| Formula | Case | Functional | Result |
|---|---|---|---|
| gaseous InCl3(py) | py: pyridine | PBE0-D3(BJ) | d(In-Cl), centre to ligand 2.335 Å; d(In-N), centre to ligand 2.254 Å; IAO charge on the central In 0.97 e; Bader charge of the central In atom 1.68 e |
| gaseous InCl3 | name: indium trichloride | ωB97X-D3(BJ) | indium–chlorine distance (centre to ligand) 2.283 Å; angle subtended at In by two Cl atoms 120 deg |
| gaseous InClI2⁺ | doublet, cation of: chlorodiiodoindium | ωB97X-D3(BJ) | In–Cl interatomic distance 2.229 Å; indium–iodine distance (centre to ligand) 2.636 Å; narrowest Cl–In–I angle 141 deg; maximum bond angle θ(Cl-In-I) 142 deg; angle subtended at In by two I atoms 77 deg |
| gas-phase reaction InF3 + HCl → InClF2 + HF | - | ωB97X-D3(BJ) | new In–Cl bond length in the first product 2.27 Å; Mayer bond order of the first product's new indium–chlorine bond 1.09; charge on In in the first product from Hirshfeld population analysis 0.87 e; d(H–F) of the new bond in the second product 0.93 Å; Mayer's bond order for the new hydrogen-fluorine bond in the second-listed product 0.97 |
| encounter complex of InCl3 and SiCl2 preceding the gas-phase insertion that yields In(SiCl3)Cl2 | singlet | ωB97X-D3(BJ) | interatomic distance R(In-Cl) for the bond cleaved during the reaction 2.47 Å; Mayer bond order (MBO) of the In–Cl bond cleaved during the reaction 0.54; separation of the indium and silicon atoms between which the reaction forms a bond 3.43 Å; MBO(In–Si) for the bond formed during the reaction 0.00; separation of the silicon and chlorine atoms between which the reaction forms a bond 2.36 Å; MBO(Si–Cl) for the bond formed during the reaction 0.67 |